Computed values

According to r2SCAN+rVV10, the (101̄3) face of Ag₂CaTe₂ (P3̄m1) (remark: perhaps lowered by a distortion) has a surface energy of 0.5 J/m².
According to r2SCAN meta-GGA, lithium metagermanate (Cmc2₁) has a density of 3.53 g/cm³, an energy above competing phases of 5 meV/atom and a cohesive energy of 4.72 eV/atom. Measurements on Li2GeO3 (Cmc21) find a density of 3.53 g/cm³ (294 K).
At the HSE06+D3 level, CdNdCsTe₃ (Cmcm) shows an energy of formation of -1.3 eV per atom.
At the r2SCAN meta-GGA level, CoIr8 (I4/mmm) shows an energy of formation of 0.0 eV per atom.
According to the study of a defect in HSE06 (with r2SCAN's lattice and size correction), La incorporated on the Ba sublattice in barium metatantalate (P3̄1m) has a defect's donor level by HSE06, below the conduction-band bottom of 1.09 eV, a defect's acceptor level by HSE06, above the valence-band top of 4.88 eV and a defect's deepest level by HSE06, from the nearer band edge of 1.09 eV.
According to r2SCAN meta-GGA, TaTi₅C₃ (P3̄m1) has a density of 6.29 g/cm³, an energy above competing phases of 37 meV/atom, a cohesive energy of 6.74 eV/atom and a states at Fermi level of 0.48 per eV per atom.
At the r2SCAN+rVV10 level, the (001) face of SmRbGeSe₄ (P2₁2₁2₁) (remark: 4f levels left out) shows a semilocal electron affinity of 1.89 eV and a semilocal ionisation energy of 3.91 eV.
According to r2SCAN meta-GGA, MoGe (P2₁3) has a volume of 15 Å³ per atom.
According to r2SCAN+DMFT at 600 K with a fixed double counting, paramagnetic, MnFeGa (Pnma) (double counting: fixed, kelvin: 600) has a paramagnet's gap by DMFT of 0.0 eV, a paramagnet's largest lasting local moment along one axis by DMFT of 2.92 μB and a largest instantaneous local moment along one axis by DMFT of 3.26 μB.
According to r2SCAN meta-GGA, the (100) surface of Ti6PtAu (Pm-3) (remark: on the Ti2Au side of (100), next to Ti) has a barrier to splitting adsorbed H2 in r2SCAN of 0.07 eV and a transition-state energy for splitting H2 in r2SCAN of -0.36 eV.
According to r2SCAN meta-GGA, GaMn₇N₂ (Fm3̄m) has a volume of 12 Å³ per atom.
According to r2SCAN+rVV10, the (001) surface of Zr8C2O (C2/m) has a work function of 3.9 eV.